Computed values

Q: What does DFT-PBEsol give for a neutral Br vacancy (site 3 of 3) in KH2OBr3 [Pc, no. 7] (28-site supercell)?
A: The mean outward shift of the defect site's first shell of neighbours is -0.614 Å and the largest shift of a host atom is 1.089 Å.